Simulation summary

rev-vdW-DF2 run on pristine anatase TiO2(101), ordered monolayer of the sulfonic acid C4H10O3S (R-SO3H → RSO3* + H*, R = butyl, H* on a surface anion), 5.17 molecules/nm², 2 per cell (remark: not checked against measurements) finished: average reaction energy per adsorbate (uncoated surface and gas as reference, negative = favourable) = -1.68 eV, areal reaction energy ΔE/A (uncoated surface and gas as reference, ΔE < 0 favorable) = -8.7 eV/nm²
rev-vdW-DF2 run on unmodified molybdenum (110), ordered monolayer of the phosphonic acid C6H6F9O3P (R-PO(OH)2 → RPO3H* + ½ H2, R = 1H,1H,2H,2H-perfluorohexyl), 2.38 molecules/nm², 1 per cell (remark: not checked against measurements) finished: average reaction energy per adsorbate (uncoated surface and gas as reference, negative = favourable) = -3.11 eV, areal reaction energy ΔE/A (uncoated surface and gas as reference, ΔE < 0 favorable) = -7.4 eV/nm², substrate workfunction (WF) before SAM deposition = 4.83 eV
r2SCAN+rVV10 on rev-vdW-DF2 geometries run on unmodified tungsten (110), ordered monolayer of the amine C8H19N (R-NH2 → RNH2*, R = octyl), 4.04 molecules/nm², 2 per cell (remark: not checked against measurements) finished: average reaction energy per adsorbate (uncoated surface and gas as reference, negative = favourable) = -1.83 eV, substrate workfunction (WF) before SAM deposition = 5.02 eV
optB88-vdW on rev-vdW-DF2 geometries run on bare TiN(100), ordered monolayer of the thiol C18H38S (R-SH → RS* + ½ H2, R = octadecyl), 3.2 molecules per nm², 2 per cell (remark: not checked against measurements) finished: average reaction energy per adsorbate (uncoated surface and gas as reference, negative = favourable) = -3.33 eV
r2SCAN+rVV10 on rev-vdW-DF2 geometries run on unfunctionalized Cu2O(111), ordered monolayer of the amine C18H39N (R-NH2 → RNH2*, R = octadecyl), 3.23 molecules/nm², 1 per cell (remark: not checked against measurements; a non-stoichiometric surface may be more stable; includes a rearrangement of the surface) finished: average reaction energy per adsorbate (uncoated surface and gas as reference, negative = favourable) = -3.07 eV
rev-vdW-DF2 run on pristine (0001) face of the α polymorph of Al2O3, ordered monolayer of the carboxylic acid C12H22O2 (R-COOH → RCOO* + H*, R = undec-10-enyl, H* on a surface anion), 2.56 molecules/nm², 1 per cell (remark: not checked against measurements) finished: average reaction energy per adsorbate (uncoated surface and gas as reference, negative = favourable) = -2.95 eV, areal reaction energy ΔE/A (uncoated surface and gas as reference, ΔE < 0 favorable) = -7.5 eV/nm²
rev-vdW-DF2 run on bare m-WO3(001) surface, ordered monolayer of the amine C18H39N (R-NH2 → RNH2*, R = octadecyl), 1.84 molecules/nm², 1 per cell (remark: not checked against measurements) finished: average reaction energy per adsorbate (uncoated surface and gas as reference, negative = favourable) = -2.84 eV, areal reaction energy ΔE/A (uncoated surface and gas as reference, ΔE < 0 favorable) = -5.2 eV/nm²
rev-vdW-DF2 run on bare Cu(100), ordered monolayer of the phosphonic acid C8H19O3P (R-PO(OH)2 → RPO3* + H2, R = octyl), 3.94 molecules per nm², 1 per cell (remark: not checked against measurements) finished: average reaction energy per adsorbate (uncoated surface and gas as reference, negative = favourable) = -1.86 eV, areal reaction energy ΔE/A (uncoated surface and gas as reference, ΔE < 0 favorable) = -7.4 eV/nm², substrate workfunction (WF) before SAM deposition = 4.82 eV